PBEsol on r2SCAN+rVV10 geometries predicts that a freestanding HfO2 membrane with (011) faces and 8 cation layers, derived from the antipolar orthorhombic Pbca polymorph (indexed with a = 10.0 Å, b = 5.2 Å, c = 5.0 Å, coverage of 3 H2O per 72 Å² on each surface) (remark: not checked against measurements; sensitive to the arrangement of H) has an absolute electrostatic potential energy difference between the vacuum regions on either side of the slab of 0.01 eV.

r2SCAN on r2SCAN+rVV10 geometries predicts that a cubic MgO (110) slab model (rock salt, Fm-3m, 10 cation layers, no substrate) (2×2 in-plane cell, uptake of 1 H2O per face per 50 Å²) (remark: not checked against measurements; sensitive to the arrangement of H) has an absolute electrostatic potential energy difference between the vacuum regions on either side of the slab of 0.01 eV.

r2SCAN+rVV10 predicts that the 6-cation-layer free-standing (100) slab of C2/m θ-Al2O3 (indexed on a 11.8 × 2.9 × 5.6 Å cell, 2×1 cell, with 2 × (O replaced by NH) on each face per 33 Å² cell) (remark: not checked against measurements; sensitive to the arrangement of H) has an absolute electrostatic potential energy difference between the vacuum regions on either side of the slab of 0.00 eV and a Δ(E_vac − E_VBM) relative to the bare film (bulk VBM, mean of the two faces) of -1.22 eV.

LDA on r2SCAN+rVV10 geometries predicts that a substrate-free ZrO2 film with a thickness of 8 cation layers, cut parallel to the (110) plane of the polar Pca21 crystal (c as the polar axis, uptake of 1 NH3 per surface in a 37 Å² cell) (remark: not checked against measurements; sensitive to the arrangement of H) has an absolute electrostatic potential energy difference between the vacuum regions on either side of the slab of 0.00 eV.

LDA on r2SCAN+rVV10 geometries gives a substrate-free Hf0.5Zr0.5O2 film with a thickness of 6 cation layers, cut parallel to the (010) plane of the polar Pca21 crystal (polarization along the c axis, alternating Hf/Zr layers, coverage of 2 H2O per 27 Å² on each surface) (remark: not checked against measurements; sensitive to the arrangement of H) an absolute electrostatic potential energy difference between the vacuum regions on either side of the slab of 0.00 eV.

r2SCAN+rVV10 gives a (11-20)-cut slab of B4 (wurtzite, P63mc) GaN with 10 cationic layers and vacuum on both sides (after adsorption of 3 H2O per 29 Å² on each of the two surfaces) (remark: not checked against measurements; some molecules are loosely bound and turn easily; sensitive to the arrangement of H) an absolute electrostatic potential energy difference between the vacuum regions on either side of the slab of 0.10 eV and a Δ(E_vac − E_VBM) relative to the bare film (bulk VBM, mean of the two faces) of -0.26 eV.

PBEsol on r2SCAN+rVV10 geometries gives an unsupported ultrathin film of rutile-phase TiO2 (P42/mnm) consisting of 4 cation planes parallel to (110) (2×1 in-plane cell, uptake of 2 NH3 per face per 38 Å²) (remark: not checked against measurements; sensitive to the arrangement of H) an absolute electrostatic potential energy difference between the vacuum regions on either side of the slab of 0.00 eV.